First-principles data

Compound  Symmetry  System  Functional  Remark  Result
trigonal HfNiAuAl  #164  substitutional Zr on the Hf site, 1 in 8  optB88-vdW  doubtful: it includes the strain energy of another functional's geometry  substitution energy -0.04 eV
trigonal BaSi2  #164  neutral C interstitial, 27-atom cell, Si-rich  DFT (r2SCAN)  -  formation energy 2.27 eV
orthorhombic ordered WS1.5Se0.5  #44  neutral H interstitial, 24-atom cell, from the pure elements  rVV10  -  formation energy 1.35 eV
tetragonal Sc4ZrTaCo6  #139  -  MACE-MPA-0 (machine-learned potential)  -  bulk modulus 128 GPa
rhombohedral CdIn4Sb4S  #160  -  SG4  doubtful: it includes the strain energy of another functional's geometry  formation energy -0.08 eV/atom
hexagonal BaIrGa2  #194  (10-10)-oriented surface, 11.1 Å film  hybrid DFT (HSE06)  -  calculated band gap 0.00 eV
tetragonal CaAl2Te4  #125  -  PET-OMat-S (machine-learned potential)  -  lowest optical phonon at the zone centre (negative if imaginary) 41.41 cm⁻¹
tetragonal Mn2Fe3Pd3Ni2  #99  (1 1 0)-oriented surface, 5.7 Å film  DFT (r2SCAN)  not the ground state; doubtful  spin polarisation near the Fermi level -45.42 %